{"compound": "InAlGa2As3Sb", "space_group": "Cm", "method": "PBEsol", "maximum zone-centre vibrational frequency of the computational cell [cm-1]": 357.1, "mixing energy relative to InGa3As3Sb and InAl3As3Sb in the Cm structure [meV/atom]": 11.81}